Task: estimate the PBEsol on HSE06 geometries result for an Al-on-Hf substitution adjacent to an interstitial H atom (Al_Hf–Hᵢ) in polar orthorhombic hafnium oxide in Pca2₁, #29 (q = +1, S = 1/2, approximately C1 symmetry) (remark: a lower, rearranged state exists; the electron may be partly the host's own).
Answer: total spin-up minus spin-down population of the Al atoms 0.00 electrons, total spin-up minus spin-down population of the H atoms 0.00 electrons, total spin-up minus spin-down population of the Hf atoms -0.02 electrons and total spin-up minus spin-down population of the O atoms 1.02 electrons

Task: estimate the r²SCAN result for a Pt-on-Ta substitution (PtTa) in Ta₄N₅ in I4/m, #87.
Answer: Bader charge on Pt 0.09 e, local magnetic moment on Pt 0 Bohr magnetons, relaxation volume ΔV_rel 8.5 Å³ and minimum Pt-N distance 1.93 angstrom

Task: estimate the PBEsol on HSE06 geometries result for an Ir-on-Ga substitution (IrGa) in wurtzite gallium nitride (charge +1, spin 1/2, about Cs symmetry, nucleus: N with 1 Ir at 1.97 Å and 3 Ga at 1.98 to 1.99 Å, 1.97 Å from the atom with the most spin).
Answer: ¹⁴N Fermi contact hyperfine constant 0.32 MHz, dipolar hyperfine coupling T of ¹⁴N (A∥ = A_iso + 2T) 2.94 MHz, ¹⁴N nuclear quadrupole coupling constant 2.34 MHz and Voronoi spin population of the atom 0.062 electrons

Q: What does r2SCAN+rVV10 give for the etch step (*Ge)SiBr3 + HF(g) → *GeH + SiBr3F(g) (HF breaking the last Si-Ge back bond) on H-terminated Ge(111) (one H per surface Ge atom) (supercell cross-section 1.25 nm²) (remark: this method missed its lab check on barriers)?
A: The energy barrier from the adsorbed reactants to the transition state is 1.84 eV, the energy of the transition state with respect to the infinitely separated reactants is 1.60 eV and the backward barrier from the surface-bound products is 2.61 eV.